First-principles data

MgZr₉In₂ [P4/mmm] by r2SCAN => ε_2^inter(3 eV) 16, ε_2^inter(5 eV) 5.3